Computed values

r²SCAN+rVV10 with HSE06 band edges predicts that Cu(111) [Fm-3m]/Te$_{4}$O$_{9}$(0001) [R-3] (remark: this method failed a lab check: a barrier's change between two metals on one substrate) has a Schottky barrier Φ$_{n}$ of 0.416 eV and a Schottky barrier Φ$_{p}$ of 3.20 eV.
r²SCAN+rVV10 with HSE06 band edges gives a film of Au(001) on YF$_{3}$(010) a Schottky barrier Φ$_{n}$ of 4.43 eV.
r²SCAN+rVV10 with HSE06 band edges gives a film of Pt(001) on NaF(001) a Schottky barrier Φ$_{n}$ of 4.96 eV.
r²SCAN+rVV10 with HSE06 band edges predicts that P63/mmc AuSn(10-10) on Pmc21 InGaN2(010) [wurtzite (10-10)] (remark: this method failed a lab check: a barrier's change between two metals on one substrate) has a Schottky barrier Φ$_{n}$ of 0.0710 eV and a Schottky barrier Φ$_{p}$ of 1.52 eV.
r²SCAN+rVV10 with HSE06 band edges gives Cu(100) [Fm-3m]/Cu$_{3}$NbS$_{4}$(100) [P-43m] (remark: this method failed a lab check: a barrier's change between two metals on one substrate) a Schottky barrier Φ$_{n}$ of 0.736 eV and a Schottky barrier Φ$_{p}$ of 1.84 eV.
r²SCAN+rVV10 with HSE06 band edges predicts that P-31m Ta2N(10-10) on Fd-3m Y2Ti2O7(100) (remark: this method failed a lab check: a barrier's change between two metals on one substrate) has a Schottky barrier Φ$_{n}$ of 0.460 eV and a Schottky barrier Φ$_{p}$ of 4.04 eV.
r²SCAN+rVV10 with HSE06 band edges predicts that Ta(110) [Im-3m]/CsN$_{3}$(112) [I4/mcm] (remark: this method failed a lab check: a barrier's change between two metals on one substrate) has a Schottky barrier Φ$_{n}$ of 1.64 eV and a Schottky barrier Φ$_{p}$ of 3.76 eV.
r²SCAN+rVV10 with HSE06 band edges gives CaAg(111) [Cmcm]/CaO(100) [Fm-3m] (remark: this method failed a lab check: a barrier's change between two metals on one substrate) a Schottky barrier Φ$_{n}$ of 1.51 eV and a Schottky barrier Φ$_{p}$ of 3.80 eV.
r²SCAN+rVV10 with HSE06 band edges gives Y$_{2}$BiO$_{2}$(001) [I4/mmm]/Li$_{2}$CN$_{2}$(213) [I4/mmm] (remark: this method failed a lab check: a barrier's change between two metals on one substrate) a Schottky barrier Φ$_{n}$ of 1.34 eV and a Schottky barrier Φ$_{p}$ of 3.58 eV.
r²SCAN+rVV10 with HSE06 band edges predicts that PtSn(10-10) [P6$_{3}$/mmc]/La$_{2}$O$_{2}$Se(01-11) [P-3m1] (remark: this method failed a lab check: a barrier's change between two metals on one substrate) has a Schottky barrier Φ$_{n}$ of 1.68 eV and a Schottky barrier Φ$_{p}$ of 1.58 eV.
r²SCAN with HSE06 band edges predicts that Pd deposited on CdZnTe$_{2}$(001) (remark: this method failed a lab check: a barrier's change between two contacts on one III–V crystal; this method failed a lab check: a barrier's change between two nitrides or other such compounds on Si or Ge) has a Schottky barrier Φ$_{n}$ of 0.727 eV and a Schottky barrier Φ$_{p}$ of 0.750 eV.
r²SCAN+rVV10 with HSE06 band edges predicts that Mo(111) [Im-3m]/Nd$_{2}$O$_{2}$S(0001) [P-3m1] (remark: this method failed a lab check: a barrier's change between two metals on one substrate; 4f levels left out) has a Schottky barrier Φ$_{n}$ of 0.928 eV and a Schottky barrier Φ$_{p}$ of 2.96 eV.